Computed values

Cleavage through a sheet of Sn on Co sites in the (0001) plane of Co (P63/mmc) (4.78 Sn per nm² or 1 per 4 primitive cells of the plane, neutral cell, cut between atomic planes 1.98 Å apart, with Sn in the crystal before cleaving) was studied in PBEsol, where its Bader charge of Sn equals 0.49 e, its shortest Sn-Co distance equals 2.457 Å, its magnetic moment of Sn equals 0.10 μB and its expansion normal to the sheet equals 0.24 Å. Within r²SCAN, the magnesium-tin pair (MgZn–SnIn) in indium gallium zinc oxide (P2/m, #10) (Ga and Zn ordered in rows, charge +1, on the In site with 6 O at 2.17 to 2.23 Å, atom: Sn with 6 O at 2.08 to 2.13 Å, part of the defect) is found to have a Bader charge of Sn (ground state) of 2.49 e.